Computed values

Crystal, Space group, System, Method, Remark, Result
α-Al2O3, R-3c, "Pd on Al's site, charge -3, atom: Al with 6 O at 1.85 to 1.97 Å, 3.3 Å from the defect", DFT (r2SCAN), -, Bader charge of Al (ground state) 2.52 e; change in the Bader charge of Al (from the perfect crystal) 0.01 e
TiTaN2 (titanium tantalum nitride), I4_1/amd, "vacancy-mediated Al diffusion, atomically ordered alloy, impurity substituting for nitrogen and paired with a vacant nitrogen site", DFT (r2SCAN), -, Bader charge of Al (at the transition state) 0.94 e; magnetic moment of Al (at the transition state) 0.0 μB; relaxation volume (at the transition state) 16.3 Å³; shortest Al-N distance (at the transition state) 1.90 Å; shortest Al-Ti distance (at the transition state) 2.30 Å; shortest Al-Ta distance (at the transition state) 2.40 Å
Pt(111)/amorphous Al2O3/Pt(111) stack, -, Al atom (bonded to 6 O at 1.79 to 2.27 Å; 3.9 Å into the amorphous Al2O3 from the electrode's outer plane) in a stack, DFT (r2SCAN), one small model of the interface, Bader charge of Al (ground state) 2.60 e; gain of electrons on the atom with a core hole (in the bands within about 1 eV of the Fermi level) 0.00
"Si3N4(0001) (β phase, NH2: 6.0 nm⁻², NH: 6.0 nm⁻²)", -, "Al atom (bonded to 3 N, and to N of the surface) of intact adsorbed Al(NMe2)3, coverage = 0.67/nm2", r²SCAN on r²SCAN+rVV10 geometries, -, "Bader charge of Al (ground state) 2.42 e; Bader charge of Al (with the core hole, counting its charge) 2.75 e; adsorbate's gain of Bader electrons with the core hole (which overstates the charge transfer) 0.18"
amorphous HfO2 between Ti3AlC(001) electrodes, -, Al atom (bonded to 8 Ti at 2.65 to 2.92 Å and 1 Hf at 3.13 Å; in the electrode's outer plane) in a stack, DFT (r2SCAN), one small model of the interface; the stack's own moments are left out, Bader charge of Al (ground state) -1.17 e
Mo(110)–amorphous Al2O3–Mo(110) junction with O added at an areal density of 6.2 nm⁻², -, Al atom (bonded to 4 O at 1.72 to 1.83 Å; 5.0 Å into the amorphous Al2O3 from the electrode's outer plane) in a stack, DFT (r2SCAN), "one small model of the interface; the stack has a lower, rebuilt form", Bader charge of Al (ground state) 2.58 e; gain of electrons on the atom with a core hole (in the bands within about 1 eV of the Fermi level) 0.03
TaC (tantalum carbide), Fm-3m, "vacancy-mediated Al diffusion, substitutional on the Ta site, paired with V_Ta", DFT (r2SCAN), -, Bader charge of Al (in the lowest state) 2.48 e; magnetic moment of Al (in the lowest state) 0.0 μB; relaxation volume (in the lowest state) -4.7 Å³; shortest Al-C distance (in the lowest state) 2.11 Å
"silanol-terminated SiO2 (α-cristobalite, (101) face) with 4.9 single ≡Si–OH sites per nm²", -, "Al atom (in AlCl3HHfO2; bonded to 2 O, and to 2 O of the surface) of the adsorbed product of the step Al-O-H* + HfCl4 → Al-O-HfCl3* + HCl (earlier: AlMe3 monomer binds at O-H and loses Me as CH4, then H2O replaces the grafted group's Me with OH, releasing CH4 (twice)), coverage = 0.61/nm2", r²SCAN on r²SCAN+rVV10 geometries, the product may have lower forms, "Bader charge of Al (ground state) 2.49 e; Bader charge of Al (with the core hole, counting its charge) 2.99 e; adsorbate's gain of Bader electrons with the core hole (which overstates the charge transfer) 0.24"